We ran LAK on r2SCAN geometries on an O atom (bonded to 4 In; to 3 In without the defect; 2.83 Å from the defect) at an O vacancy holding one H (charge -1; as H on metal; the missing O was bonded to 3 In; nearest metals In at 2.1 Å, In at 2.4 Å, In at 2.5 Å, In at 3.2 Å and In at 3.6 Å) in In₂O₃ (amorphous) (remark: such values missed their lab check; a learned potential made the glass; it may ionize in a larger cell; metals trap two of the electrons, and in HSE06 such forms are almost never as stable as charge +1; includes a lasting rearrangement of the glass) and found that its ¹⁷O quadrupole coupling constant (C_Q) is 3.18 MHz. We ran HISS + transition-state theory with r2SCAN prefactors on H interstitial in amorphous In-Ga-Zn-O (In:Ga:Zn = 4:2:3) (168-atom cell, configuration 2) (remark: a learned potential made the glass; the activation energy is too high, to judge by measurements; the highest saddle's energy is only estimated) and found that its log10 D (cm²/s) at 100 °C, q = +1 is -21.6, its log10 D (cm²/s) at 200 °C, q = +1 is -17.2, its log10 D (cm²/s) at 300 °C, q = +1 is -14.3 and its log10 D (cm²/s) at 400 °C, q = +1 is -12.3. We ran LC-ωPBE-D3(BJ)/SMD//B3LYP-D4 on the aqueous cleavage of the Si-O bond of Si(OSiH3)2(CH3)-OSiH3 (a cluster model of a low-k organosilicate) by water (helped by NH4⁺) (3 additional explicit water molecules, 1 M etchant, associative mechanism) (remark: this method missed its lab check; the change with temperature is unreliable) and found that its log10 of the Eyring rate constant per bond (s⁻¹) at 80 °C and 1 M etchant is -6.3. We ran r²SCAN on an O atom (bonded to 1 Ga and 3 Zn; 3.39 Å from the defect) at interstitial H (charge -1; as H on metal; nearest metals Zn at 1.6 Å, Ga at 2.6 Å, Zn at 2.6 Å, Zn at 3.0 Å and Ga at 3.1 Å) in a-GaZnO (Ga:Zn = 1:1) (remark: such values missed their lab check; a learned potential made the glass; usually not the lowest form at this charge; the sign means little, as η is near 1) and found that its ¹⁷O quadrupole coupling constant (C_Q) is 2.34 MHz and its ηQ is 0.96. When Sn-substituted perovskite BaTiO₃ (6 Sn on Ti sites per 8 formula units) (one quasi-random atomic arrangement, vanishing stress tensor, symmetry P4mm, pseudo-cubic axes a, b, c from shortest to longest) is calculated with GGA-PBEsol (remark: the same calculation in PBEsol on the r2SCAN+rVV10 structure missed its lab check), the optical dielectric constant along the a axis is 5.04, the b-axis optical permittivity is 5.04 and the ε∞ along c is 4.89. We ran HSE06 on r2SCAN geometries on an O atom (bonded to 1 In and 3 Zn; to 1 In and 4 Zn without the defect; 2.91 Å from the defect) at an O vacancy holding one H (charge -1; as H on metal; the missing O was bonded to 2 In, 1 Ga and 1 Zn; nearest metals Zn at 1.9 Å, Ga at 2.0 Å, In at 2.1 Å, In at 2.4 Å and Ga at 3.4 Å) in amorphous In-Ga-Zn oxide (In:Ga:Zn = 3:1:2) (remark: such values missed their lab check; a learned potential made the glass; it may ionize in a larger cell; metals trap two of the electrons, and in HSE06 such forms are almost never as stable as charge +1) and found that its ¹⁷O quadrupole coupling constant (C_Q) is 1.78 MHz. When a Li-on-Zn substitution in wurtzite ZnO in P6₃mc (net spin moment: 1 μB for charge 0, 0 μB for charge -1) is calculated with HSE (remark: this level is far from its measurements; such values missed their lab check), the effective phonon energy at charge 0, 0/-1 configuration coordinate is 20 meV, the Franck–Condon shift dFC in charge state -1, from the geometry of charge state 0 is 0.96 eV, the HR factor, q = -1, starting at the q = 0 geometry is 24, the effective phonon energy at charge -1, 0/-1 configuration coordinate is 35 meV and the emission FWHM at 0 K for electron capture in charge state 0 is 0.49 eV. We ran HSE06-D3(BJ)//r2SCAN+rVV10 on the reaction O-H* + O-AlMe2* → (O)2AlMe* + CH4 (later ligand exchange; following O-H* + AlMe3 → O-AlMe2* + CH4; the grafted Al is bonded to one O and one OH of the surface) on OH-covered a-InGaZnO₄ with 6.9 OH nm⁻² (periodic surface cell, 1.16 nm²) (remark: not checked against measurements; one patch of a glass that a learned potential made) and found that its ΔE_rxn (separated products) is -0.45 eV, its pre-desorption reaction energy (to adsorbed products) is -0.61 eV and its energy cost of desorbing the gaseous product from the surface is 0.17 eV.